Calculated properties

NaBF4 (F-43m) by DFT (PBE) -> mass per unit volume 1.86 g/cm^3, atomization energy per atom 4.78 eV/atom; vs experiment: NaBF4 (orthorhombic, Cmcm): density = 2.47 g/cm³ (293 K)
U3Si5B7 (Pm, no. 6) by r2SCAN meta-GGA (remark: the magnetic order is undecided) -> net magnetization 0.0 μB/atom
Al3O3N (Ima2, no. 46) by r2SCAN meta-GGA -> atomic volume 9 A^3/atom
WSiB (Pnma, no. 62) by r2SCAN meta-GGA -> net magnetization 0.0 μB/atom
ordered Mg0.5Cd0.5S (Pna2_1, no. 33) by r²SCAN+rVV10 -> atomic volume 24 A^3/atom
Ta9H7 (Imm2, no. 44) by r2SCAN meta-GGA -> modulus of rigidity 71 GPa, elastic modulus 192 GPa
Tl2GeS3 (P-1) by HSEsol -> calculated bandgap 2.2 eV; vs experiment: band gap = 2.3 eV
UO2(OH) (I4/m) by r²SCAN+U -> atomic volume 15 A^3/atom
NbSe2Cl2 (C2/m, no. 12) by r²SCAN+rVV10 -> calculated bandgap 0.8 eV
lithium zinc antimonide (F-43m, no. 216) by HSE06 hybrid DFT -> calculated minimum direct energy gap 1.65 eV, calculated Eg (with SOC) 1.14 eV
Co2ZrTl (Fm-3m, no. 225) by r2SCAN meta-GGA -> heat of formation 0.0 eV/atom
La2Co (P-3m1, no. 164) by r2SCAN meta-GGA -> net magnetization 0.7 μB/atom
CuNi3O4 (Pm-3m, no. 221) by r²SCAN+U -> largest atomic magnetic moment 1.66 μB, net magnetization 0.00 T, Fermi-level spin polarization magnitude 0.0 %
Sr14(O2)15 (P-1, no. 2) by r2SCAN meta-GGA -> heat of formation -2.0 eV/atom
AgCa2YSe4 (Cmmm, no. 65) by HSE06 hybrid DFT -> calculated minimum direct energy gap 2.95 eV
SiB2P2 (R3m, no. 160), spin polarization neglected by r2SCAN meta-GGA -> mass per unit volume 2.83 g/cm^3, atomization energy per atom 4.98 eV/atom, DOS at EF 0.14 per eV per atom
CsFeOSe (C2/m) by r2SCAN meta-GGA -> net magnetization 0.0 μB/atom
Cu3Ni2S12 (P2/m) by r²SCAN+rVV10 (remark: the magnetic order is undecided) -> largest atomic magnetic moment 1.03 μB, net magnetization 0.09 T, Fermi-level spin polarization magnitude 24 %, energy of the lowest non-ferromagnetic order relative to the ferromagnetic state 1 meV per magnetic atom
Sn16ICl8F55 (Pm, no. 6) by r²SCAN+rVV10 -> bulk modulus K 32 GPa
trivanadium pentoxide (Cc, no. 9) by r²SCAN+U -> energy of the lowest non-ferromagnetic order relative to the ferromagnetic state -5.5 meV per magnetic atom
FeOsO4 (Cmmm, no. 65) by r2SCAN meta-GGA -> largest atomic magnetic moment 3.71 μB, net magnetization 0.44 T, Fermi-level spin polarization magnitude 27 %
YNiIr2Si2 (Imma, no. 74) by r2SCAN meta-GGA -> net magnetization 0.0 μB/atom
iron tetrachloride (I-42m, no. 121) by r²SCAN+U+rVV10 -> atomic volume 25 A^3/atom
NaLa(CO3)2 (Pmc21) by HSE06 hybrid DFT -> net magnetization 0.0 μB/atom
CsTlF3 (C2/m, no. 12) by r²SCAN+rVV10 -> mass per unit volume 6.17 g/cm^3, formation energy ΔEcp relative to the most competing phases 0 meV per atom, atomization energy per atom 3.64 eV/atom
YRh2Al3 (P6/mmm, no. 191) by the RPA on formation and cohesion (on PBEsol's orbitals) -> energy of formation from the elements within the RPA -0.87 eV/atom, atomisation energy per atom within the random phase approximation (RPA) 4.95 eV/atom
CuMn2F6 (C2/m, no. 12) by r2SCAN meta-GGA -> calculated minimum direct energy gap 0.42 eV
SrCrTeF (P4/nmm, no. 129) by r2SCAN meta-GGA -> largest atomic magnetic moment 3.87 μB, net magnetization 0.00 T, energy of the lowest non-ferromagnetic order relative to the ferromagnetic state -428 meV per magnetic atom
PbGaTaO6 (P312, no. 149) by r²SCAN+rVV10 -> net magnetization 0.0 μB/atom
Cs4Ti3F12 (Immm, no. 71) by r²SCAN+U (remark: the magnetic order is undecided) -> largest atomic magnetic moment 1.28 μB, net magnetization 0.07 T, energy of the lowest non-ferromagnetic order relative to the ferromagnetic state -2 meV per magnetic atom
LiCrMo2O8 (P1, no. 1) by r²SCAN+U -> heat of formation -2.1 eV/atom
RbAuAs2 (Cmce, no. 64) by r²SCAN+rVV10 -> net magnetization 0.0 μB/atom